First-principles data

When the neutral v_{Se} defect in lanthanum bismuth selenide (La3BiSe6) [Cmc21] (Se-rich) is calculated with r2SCAN+rVV10, the formation enthalpy is 2.4 eV.
We ran r2SCAN+rVV10 on a neutral Te vacancy in Ag3ZrTe4 [P-43m] (Te-rich) and found that its formation enthalpy is 2.0 eV.